Calculated properties

[B2GP-PLYP-D3(BJ)//ωB97X-D3(BJ)] GeH2 + PH3 dissociation channel of the isolated GeH2(PH3) molecule (remark: not checked against measurements): bond dissociation energy (BDE) at 0 K = 0.89 eV
[HISS + one-dimensional multiphonon theory with HSE06 coupling] IGZO (P2/m), F at an interstitial site, ordered cations, spin moment of 3 μB in the +2 charge state and 2 μB in the +1 charge state, with the +1 state in a metastable geometry (remark: the same atoms are lower as another defect; from an extrapolated curve; other routes probably dominate; such values missed their lab check badly, and real capture can be far faster): electron capture cross-section σ_n at 300 K via direct multiphonon emission, defect charge q = +2 before capture = 1.1e-22 cm²